DFT (PBEsol) gives the band of the Mo-Cl stretch of Cl bonded to Mo (one mode per cell) at the reacting site after the step O-H* + (O)2MoCl3* → (O)3MoCl2* + HCl (earlier: MoCl5 binds at O-H and loses Cl as HCl, then the grafted group loses Cl as HCl to another O-H) on a-SiO2 surface at a coverage of 4.1 OH/nm² (1.5 nm² cell) (remark: not checked against measurements; one small patch, and a learned potential made the glass; the product may have lower forms; less sure, as it couples to atoms that were held) an infrared intensity (per cell, field normal to the surface) of 34 km/mol.

DFT (PBEsol) predicts that the band of the bend of CH bonded to two C (mixed with the C-C stretch of CH bonded to two C; the 2nd highest in wavenumber of 9 such; one mode per cell) at the reacting site after the step Si-H* + SiPh(OMe)3 → Si-SiPh(OMe)2* + MeOH on H-terminated Si(100)-(2×1) (one H per dimer atom) (1.2 nm² cell) (remark: not checked against measurements; the product may have lower forms; rough, from few k-points) has an infrared intensity (per cell, summed over both in-plane directions) of 14 km/mol.